Calculated properties

| Formula | System | Theory | Remark | Result |
|---|---|---|---|---|
| amorphous SiO2 surface bearing 4.1 OH groups per nm² | reaction O-H* + (O)2SiH(NMe2)* → (O)3SiH* + HNMe2 (later ligand exchange; following O-H* + SiH(NMe2)3 → O-SiH(NMe2)2* + HNMe2 and then O-H* + O-SiH(NMe2)2* → (O)2SiH(NMe2)* + HNMe2; the grafted Si is bonded to two O of the surface), periodic surface cell, 1.45 nm² | r2SCAN+rVV10 | may be largely strain; one patch of a glass that a learned potential made | zero-point vibrational energy (ZPVE) correction to the reaction energy for forming the separated products -0.02 eV |
| H-covered Ge(001)-2×1, with its top layer of Si | reaction H* + H* → H2(g) (recombinative desorption; both atoms leave one Si atom) with both atoms from the first of two neighbouring top atoms that aren't dimerised (SiH-H and SiH-H), 2.56 nm² cell | r2SCAN+rVV10 | - | zero-point vibrational energy (ZPVE) correction to the reaction energy for forming the separated products -0.15 eV |
| glassy ZrO2 | reaction Zr-O + HCl → Zr-Cl + H-O of one molecule with one Zr-O bond, representative scissile bond of 2.02 Å, attacked Zr center 7-fold coordinated by O, departing O 3-fold by Zr, angled 107° and 145° from that bond | r2SCAN+rVV10 | a learned potential made the glass; other bonds change too; the molecule falls apart with no barrier; the attacked bond doesn't fully break | ZPE-corrected minus uncorrected reaction energy (both measured from the free gas and the empty glass) 0.20 eV |
| (110) surface of silicon with every outermost atom terminated by a single hydrogen atom | etch step (*Si)SiF3 + HF(g) + NH3(g) → *SiH + NH3(g) + SiF4(g) (HF breaking the last Si-Si back bond, with NH3 as the proton's relay; once the site has reacted with 2 HF), supercell cross-section 1.25 nm² | r2SCAN+rVV10 | may include the relief of strain in an etched pit | zero-point energy correction to the reaction energy from separated reactants to separated products 0.02 eV |